{"formula": "SiGe2P4", "sg": "Fd-3m", "xc": "WC", "mean atomic volume [Å3/atom]": 18.7}
{"formula": "TaW2N3", "sg": "P31m", "xc": "hybrid DFT (HSE06)", "mean atomic volume [Å3/atom]": 12.0}
{"formula": "Zn3Cd3S2Se4", "sg": "P3m1", "case": "under uniaxial strain of +1.6% in the [1-100] direction", "xc": "DFT (PBEsol)", "mean atomic volume [Å3/atom]": 24.2}
{"formula": "N2S3O2", "sg": "C2/c", "xc": "HSE06+D3(BJ)", "mean atomic volume [Å3/atom]": 17.3}
{"formula": "Al4Ga3ZnCa2", "sg": "P-4m2", "xc": "DFT (r2SCAN)", "mean atomic volume [Å3/atom]": 19.7}
{"formula": "ZnLiNaSe2", "sg": "Cm", "xc": "hybrid DFT (HSE06)", "mean atomic volume [Å3/atom]": 21.2}
{"formula": "ordered Mg0.25Zn0.75O", "sg": "P-4m2", "xc": "BLYP", "mean atomic volume [Å3/atom]": 12.7}
{"formula": "Zn3Pb3TeSe5", "sg": "Cm", "xc": "rVV10", "mean atomic volume [Å3/atom]": 30.6}